When a free-standing 2D crystal of Bi2S3 (biaxial strain ε_∥ = +2%) is calculated with DFT-LDA, the electron affinity is 4.81 eV.

We ran GGA-PBEsol on a free-standing 2D crystal of SnS2 and found that its electron affinity is 5.32 eV.

We ran rev-vdW-DF2 on a free-standing 2D crystal of SnSSe (uniaxial strain ε_yy = +1.5%, y in-plane and ⊥ shortest lattice vector) and found that its electron affinity is 5.64 eV.

We ran r2SCAN meta-GGA on a free-standing 2D crystal of CdSeMoO6 (biaxial strain ε_∥ = -3%) and found that its electron affinity is 5.09 eV.

We ran r2SCAN meta-GGA on a free-standing 2D crystal of WSTe (remark: doubtful) and found that its electron affinity is 3.14 eV.

When a free-standing 2D crystal of In3GaSe4 (biaxial strain ε_∥ = +2%) is calculated with HSE06@PBE (remark: doubtful), the electron affinity is 4.24 eV.

We ran PBE+D3 on a free-standing 2D crystal of As2Se3 and found that its electron affinity is 3.78 eV.

We ran HSE06 hybrid DFT on a free-standing 2D crystal of Sc2Se2Te (remark: doubtful) and found that its electron affinity is 4.55 eV.

When a free-standing 2D crystal of MoCl3 is calculated with GGA-PBE (remark: not the ground state), the electron affinity is 4.76 eV.

When a sheet of GeS is calculated with r2SCAN+rVV10, the electron affinity is 3.17 eV.

When a sheet of WMoS2Se2 (+3.2% biaxial strain in its plane) is calculated with r2SCAN+rVV10 (remark: doubtful), the electron affinity is 4.33 eV.

We ran GGA-PBEsol on a free-standing 2D crystal of SnGeSe4 and found that its electron affinity is 5.52 eV.

When a free-standing 2D crystal of MoWS4 is calculated with GGA-PBE, the electron affinity is 3.99 eV.

We ran GGA-PBE on a free-standing 2D crystal of Hf3TiSe8 (uniaxial strain ε_yy = -0.5%, y in-plane and ⊥ shortest lattice vector) and found that its electron affinity is 5.23 eV.

When a sheet of BiSbSe3 (+2.4% biaxial strain in its plane) is calculated with WC, the electron affinity is 5.37 eV.

When a free-standing 2D crystal of GeBi2Te4 is calculated with GGA-PBE, the electron affinity is 4.12 eV.